Calculated properties

Calculations on an O atom (bonded to 2 In and 2 Ga; 2.81 Å from the defect) at interstitial H (charge -1; as H on metal; nearest metals Ga at 1.5 Å, Ga at 1.7 Å, Ga at 2.9 Å, In at 3.0 Å and In at 3.3 Å) in amorphous indium-gallium oxide (1:1 In:Ga) with r²SCAN (remark: not checked against measurements; a learned potential made the glass; usually not the lowest form at this charge; without the cell's charged background, about 0.2 eV higher per unit of positive charge; with the core hole its sign may differ) yield an initial-state chemical shift of the O 1s binding energy from its mean in the defect-free film of 0.12 eV and an O 1s BE shift (initial state only, same atom, defective minus pristine) of -0.17 eV.
With r²SCAN, we obtain for an O atom (bonded to 1 In and 3 Zn; 3.59 Å from the defect) at interstitial H (charge +1; as a hydroxyl; nearest metals In at 2.4 Å, Zn at 2.5 Å, In at 2.6 Å, In at 2.7 Å and In at 3.0 Å) in amorphous In-Ga-Zn-O (In:Ga:Zn = 5:1:6) (remark: not checked against measurements; a learned potential made the glass; without the cell's charged background, about 0.2 eV higher per unit of positive charge; with the core hole its sign may differ) an initial-state chemical shift of the O 1s binding energy from its mean in the defect-free film of -0.20 eV and an O 1s BE shift (initial state only, same atom, defective minus pristine) of 0.03 eV.
Calculations on an O atom (bonded to 3 Ga; 3.66 Å from the defect) at an O vacancy (charge +2; the missing O was bonded to 2 Ga and 1 Zn; nearest metals Ga at 1.6 Å, Ga at 2.4 Å, Zn at 2.8 Å, Ga at 3.4 Å and Ga at 3.6 Å) in amorphous gallium-zinc oxide (5:1 Ga:Zn) with r²SCAN (remark: not checked against measurements; a learned potential made the glass; without the cell's charged background, about 0.2 eV higher per unit of positive charge; with the core hole its sign may differ) yield an initial-state chemical shift of the O 1s binding energy from its mean in the defect-free film of -0.36 eV and an O 1s BE shift (initial state only, same atom, defective minus pristine) of -0.06 eV.
With r²SCAN, we obtain for an O atom (bonded to 3 In and 1 Zn; 2.95 Å from the defect) at interstitial H (charge +1; as a hydroxyl; nearest metals In at 2.5 Å, In at 2.6 Å, In at 2.6 Å, In at 2.7 Å and Ga at 2.8 Å) in amorphous In-Ga-Zn oxide (In:Ga:Zn = 4:1:1) (remark: not checked against measurements; a learned potential made the glass; without the cell's charged background, about 0.2 eV higher per unit of positive charge; with the core hole its sign may differ) an initial-state chemical shift of the O 1s binding energy from its mean in the defect-free film of 0.24 eV and an O 1s BE shift (initial state only, same atom, defective minus pristine) of 0.08 eV.
Calculations on an O atom (of a hydroxyl; neighbours In at 2.22 Å (which has 5 O), In at 2.30 Å (6 O), In at 2.38 Å (6 O); H at 0.980 Å; 0.98 Å from the defect) at interstitial H (charge +1; as a hydroxyl; nearest metals In at 2.4 Å, In at 2.6 Å, In at 2.7 Å, In at 2.9 Å and In at 3.0 Å) in glassy In$_{2}$O$_{3}$ with r²SCAN (remark: not checked against measurements; a learned potential made the glass; without the cell's charged background, about 0.2 eV higher per unit of positive charge; with the core hole its sign may differ) yield an initial-state chemical shift of the O 1s binding energy from its mean in the defect-free film of 0.90 eV and an O 1s BE shift (initial state only, same atom, defective minus pristine) of 1.32 eV.
Calculations on an O atom (bonded to 2 In and 2 Ga; 3.05 Å from the defect) at an O vacancy (charge 0; the missing O was bonded to 1 In, 2 Ga and 1 Zn; nearest metals In at 1.6 Å, Ga at 1.6 Å, Ga at 2.7 Å, Zn at 3.1 Å and Ga at 3.2 Å) in amorphous In-Ga-Zn-O (In:Ga:Zn = 3:2:1) with r²SCAN (remark: not checked against measurements; a learned potential made the glass; the structure isn't a minimum in HSE06; with the core hole its sign may differ) yield an initial-state chemical shift of the O 1s binding energy from its mean in the defect-free film of 0.22 eV and an O 1s BE shift (initial state only, same atom, defective minus pristine) of -0.22 eV.
Calculations on an O atom (bonded to 3 Ga; 3.54 Å from the defect) at an O vacancy (charge +2; the missing O was bonded to 3 Ga; nearest metals Ga at 1.8 Å, Ga at 1.9 Å, Ga at 3.3 Å, Ga at 3.5 Å and Ga at 3.6 Å) in amorphous In-Ga oxide (In:Ga = 1:5) with r²SCAN (remark: not checked against measurements; a learned potential made the glass; includes a lasting rearrangement of the glass; without the cell's charged background, about 0.2 eV higher per unit of positive charge; with the core hole its sign may differ) yield an initial-state chemical shift of the O 1s binding energy from its mean in the defect-free film of 0.33 eV and an O 1s BE shift (initial state only, same atom, defective minus pristine) of 0.03 eV.
With r²SCAN, we obtain for an O atom (bonded to 3 In and 1 Zn; 2.82 Å from the defect) at an O vacancy with one H 2.7 Å away (charge -1; as H on metal; the missing O was bonded to 4 In; the metals nearest to the vacant site are In at 1.9 Å, In at 2.3 Å, In at 2.6 Å, In at 2.7 Å and In at 2.8 Å) in amorphous In-Ga-Zn-O (In:Ga:Zn = 3:1:1) (remark: not checked against measurements; a learned potential made the glass; it may ionize in a larger cell; metals trap two of the electrons, and in HSE06 such forms are almost never as stable as charge +1; without the cell's charged background, about 0.2 eV higher per unit of positive charge; with the core hole its sign may differ) an initial-state chemical shift of the O 1s binding energy from its mean in the defect-free film of -0.07 eV and an O 1s BE shift (initial state only, same atom, defective minus pristine) of 0.07 eV.
Calculations on an O atom (bonded to 2 In, 1 Ga and 1 Zn; 2.90 Å from the defect) at an O vacancy (charge 0; the missing O was bonded to 2 In and 2 Zn; nearest metals In at 1.6 Å, Zn at 1.8 Å, In at 2.3 Å, Zn at 2.5 Å and Zn at 3.4 Å) in amorphous In-Ga-Zn oxide (In:Ga:Zn = 2:1:3) with r²SCAN (remark: not checked against measurements; a learned potential made the glass; with the core hole its sign may differ) yield an initial-state chemical shift of the O 1s binding energy from its mean in the defect-free film of -0.06 eV and an O 1s BE shift (initial state only, same atom, defective minus pristine) of 0.10 eV.
With r²SCAN, we obtain for an O atom (bonded to 4 Zn; 3.61 Å from the defect) at an O vacancy holding one H (charge -1; as H on metal; the missing O was bonded to 2 Ga and 1 Zn; nearest metals Ga at 1.4 Å, Ga at 1.6 Å, Zn at 1.7 Å, Zn at 3.2 Å and Zn at 3.3 Å) in amorphous gallium-zinc oxide (1:5 Ga:Zn) (remark: not checked against measurements; a learned potential made the glass; it may ionize in a larger cell; metals trap two of the electrons, and in HSE06 such forms are almost never as stable as charge +1; without the cell's charged background, about 0.2 eV higher per unit of positive charge; with the core hole its sign may differ) an initial-state chemical shift of the O 1s binding energy from its mean in the defect-free film of -0.09 eV and an O 1s BE shift (initial state only, same atom, defective minus pristine) of -0.05 eV.
With r²SCAN, we obtain for an O atom (bonded to 4 Zn; 3.15 Å from the defect) at an O vacancy (charge 0; the missing O was bonded to 1 In and 3 Zn; nearest metals Zn at 1.7 Å, In at 2.4 Å, Zn at 2.4 Å, Zn at 2.7 Å and Zn at 3.0 Å) in amorphous indium-zinc oxide (1:2 In:Zn) (remark: not checked against measurements; a learned potential made the glass; with the core hole its sign may differ) an initial-state chemical shift of the O 1s binding energy from its mean in the defect-free film of 0.28 eV and an O 1s BE shift (initial state only, same atom, defective minus pristine) of 0.07 eV.
With r²SCAN, we obtain for an O atom (bonded to 1 In and 2 Ga; to 2 In and 2 Ga without the defect; 3.48 Å from the defect) at interstitial H (charge -1; as a hydroxyl; nearest metals Zn at 2.3 Å, Zn at 2.4 Å, Ga at 2.5 Å, Ga at 2.6 Å and Zn at 2.7 Å) in amorphous In-Ga-Zn-O (In:Ga:Zn = 2:3:1) (remark: not checked against measurements; a learned potential made the glass; metals trap two of the electrons, and in HSE06 such forms are almost never as stable as charge +1; without the cell's charged background, about 0.2 eV higher per unit of positive charge; with the core hole its sign may differ) an initial-state chemical shift of the O 1s binding energy from its mean in the defect-free film of -0.32 eV and an O 1s BE shift (initial state only, same atom, defective minus pristine) of -0.56 eV.
Calculations on an O atom (bonded to 2 In and 2 Ga; 3.10 Å from the defect) at interstitial H (charge -1; as a hydroxyl; nearest metals Ga at 2.4 Å, Ga at 2.4 Å, Ga at 2.5 Å, In at 2.6 Å and Ga at 3.1 Å) in amorphous indium-gallium oxide (1:2 In:Ga) with r²SCAN (remark: not checked against measurements; a learned potential made the glass; metals trap two of the electrons, and in HSE06 such forms are almost never as stable as charge +1; includes a lasting rearrangement of the glass; without the cell's charged background, about 0.2 eV higher per unit of positive charge; with the core hole its sign may differ) yield an initial-state chemical shift of the O 1s binding energy from its mean in the defect-free film of 0.17 eV and an O 1s BE shift (initial state only, same atom, defective minus pristine) of -0.17 eV.
Calculations on an O atom (bonded to 3 Ga; 3.24 Å from the defect) at interstitial H (charge +1; as a hydroxyl; nearest metals Ga at 2.4 Å, Zn at 2.5 Å, Ga at 3.1 Å, Ga at 3.2 Å and Ga at 3.3 Å) in amorphous In-Ga-Zn-O (In:Ga:Zn = 1:4:1) with r²SCAN (remark: not checked against measurements; a learned potential made the glass; includes a lasting rearrangement of the glass; without the cell's charged background, about 0.2 eV higher per unit of positive charge; with the core hole its sign may differ) yield an initial-state chemical shift of the O 1s binding energy from its mean in the defect-free film of 0.61 eV and an O 1s BE shift (initial state only, same atom, defective minus pristine) of 0.19 eV.
Calculations on an O atom (bonded to 4 In; 3.21 Å from the defect) at two interstitial H from a split H2 (charge 0; as one H on metal and a hydroxyl; the metals nearest to either H are Zn at 1.7 Å, In at 2.1 Å, In at 2.6 Å, In at 2.8 Å and In at 2.9 Å) in amorphous indium-zinc oxide (2:1 In:Zn) with r²SCAN (remark: not checked against measurements; a learned potential made the glass; with the core hole its sign may differ) yield an initial-state chemical shift of the O 1s binding energy from its mean in the defect-free film of 0.25 eV and an O 1s BE shift (initial state only, same atom, defective minus pristine) of 0.27 eV.
With r²SCAN, we obtain for an O atom (bonded to 4 Zn; 2.67 Å from the defect) at an O vacancy (charge 0; the missing O was bonded to 1 In and 3 Zn; nearest metals In at 2.1 Å, Zn at 2.2 Å, Zn at 2.5 Å, Zn at 2.7 Å and Zn at 3.1 Å) in amorphous indium-zinc oxide (1:5 In:Zn) (remark: not checked against measurements; a learned potential made the glass; it may ionize in a larger cell; with the core hole its sign may differ) an initial-state chemical shift of the O 1s binding energy from its mean in the defect-free film of 0.13 eV and an O 1s BE shift (initial state only, same atom, defective minus pristine) of 0.33 eV.